optB88-vdW predicts that ordered Sr0.5Ca0.5Sb2 [P-1] (+1% biaxial strain in the (001) plane) has a volume per atom of 32 A^3/atom.
r2SCAN+rVV10 predicts that Ba2HfO4 [Pbam] has a directionally averaged hole effective mass (harmonic mean) of 1.408 m0.
r²SCAN predicts that Cu2Sb-type MnAlGe [P4/nmm] (+2% uniaxial strain along [001]) (remark: without LO-TO splitting) has a highest phonon wavenumber at q = 0 (without LO–TO splitting) of 323 cm^-1.
HSE06+D3(BJ) predicts that Se6Ti2V [R-3] has a heat of formation of -1.1 eV/atom.
WC predicts that Mo3Nb2Ta [Cmmm] has a density of electronic states g(E) within roughly 0.2 eV on either side of the Fermi level of 0.669 states/eV per atom.
When AlO4P (berlinite, hexagonal, P3121) is measured, the formation enthalpy is -1734 kJ/mol, or -2.995 eV/atom (298 K). r2SCAN-L predicts that beta-cristobalite AlO4P [F-43m] has a heat of formation of -2.7 eV/atom.
optB88-vdW gives Sb2Zn [I4_122] a volume per atom of 29 A^3/atom.
r2SCAN+rVV10 gives Ga2SnZn2 [P-3m1] a density of electronic states g(E) within roughly 0.2 eV on either side of the Fermi level of 0.412 states/eV per atom.
PBEsol gives GeInTe2 [R-3m] (+3% biaxial strain in the (0001) plane) a perpendicular strain ε⊥ along the (0001) normal of -3.786 %.
BLYP predicts that ordered Al0.75In0.25As [P-43m] (remark: without LO-TO splitting) has a highest phonon wavenumber at q = 0 (without LO–TO splitting) of 339 cm^-1.
HSE06 gives wolframite-type MgWO4 [P2/c] (-2% biaxial strain in the (001) plane) a maximum distance from O to its first-shell neighbors of 2.109 Å and a perpendicular strain ε⊥ along the (001) normal of 1.369 %.
GW (G0W0@r2SCAN) predicts that CuK4P2S8 [P-1] has a theoretical band gap Eg of 2.3 eV.
r²SCAN gives Lu2NbO8Ta [I-4] an electron band mass of 2.91 m0.
In the lab, Mn3Si (Fm-3m) shows an ordered moment of 1.72 μB (D0_3, for Mn, 4.2 K, C site). vdW-DF-cx predicts that Mn3Si [Fm-3m] has a density of electronic states g(E) within roughly 0.2 eV on either side of the Fermi level of 1.105 states/eV per atom, a ⟨vF⟩ of 1.776 10⁵ m/s, a spin polarisation near the Fermi level of 59.13 % and a largest on-site spin moment of 2.085 Bohr magnetons.
PBEsol predicts that As3In6P2Sb [P-4m2] has a heat of formation of -0.2 eV/atom.
r²SCAN gives ordered Sn0.5Ge0.25Si0.25 [P-6m2] (remark: without LO-TO splitting) a highest phonon wavenumber at q = 0 (without LO–TO splitting) of 433 cm^-1.
PET-OMAD-S+D3(BJ) (machine-learned potential) gives ordered Ga0.25Al0.75N [P-4m2] (-2.4% biaxial strain in the (001) plane) a strain-induced change in total energy of 10.81 meV per atom and an average in-plane stress (σxx + σyy)/2 (tensile > 0) of -7.055 GPa.
r2SCAN+rVV10 gives ordered SrSe0.5Te0.5 [R-3m] a volume per atom of 34 A^3/atom.
r²SCAN gives RuTi3 [P4/mmm] a density of electronic states g(E) within roughly 0.2 eV on either side of the Fermi level of 1.183 states/eV per atom, a ⟨vF⟩ of 2.860 10⁵ m/s, an intraband plasma frequency ωp (isotropic average) of 4.443 eV, an ab-plane unscreened plasma frequency of 4.788 eV, a c-axis unscreened plasma energy of 3.658 eV and a product of resistivity and electron mean free path, averaged over directions of 8.710 10⁻¹⁶ Ω m².
HSE06 predicts that PRuSe [P2_1/c] has a theoretical band gap Eg of 0.9 eV.
WC predicts that SrMg3SnN4 [Cm] has a theoretical minimum direct band gap of 1.035 eV.
r²SCAN gives AlGaHgS2SeTe [P1] an electron band mass of 0.19 m0.
r²SCAN predicts that GaMnRu2 [R-3m] has a volume per atom of 13 A^3/atom.
LDA gives Br4CsCu2Li [I222] (remark: doubtful: it includes the strain energy of another functional's geometry) a heat of formation of -1.1 eV/atom.
PBEsol predicts that BGa3InNP4 [Cm] (remark: doubtful: the gap is so narrow that the bands may be crossed or inverted) has a theoretical band gap Eg of 0.1 eV.
HISS+SOC predicts that Ba2InPO6 [Fm-3m] (remark: doubtful) has a directionally averaged hole effective mass (harmonic mean) of 1.492 m0.
HSE06 gives CdF6In2Mn [Fm-3m] (remark: not the ground state) an electron band mass of 0.47 m0.
BEEF-vdW gives NbSi6TaV [P2] a heat of formation of -0.5 eV/atom.
B1WC predicts that Ag2Br6PbSn [Cm] (-1% biaxial strain in the (001) plane) has a theoretical minimum direct band gap of 3.612 eV.
rSCAN gives Sc3Se2S [Immm] (+1% uniaxial strain along [001]) a density of electronic states g(E) within roughly 0.2 eV on either side of the Fermi level of 0.517 states/eV per atom.
PBEsol gives Ba2Mg2OSb2 [P6_3/mmc] (remark: without LO-TO splitting) a highest phonon wavenumber at q = 0 (without LO–TO splitting) of 621 cm^-1.
WC predicts that Ca3MgO [Pm-3m] has a density of electronic states g(E) within roughly 0.2 eV on either side of the Fermi level of 0.604 states/eV per atom.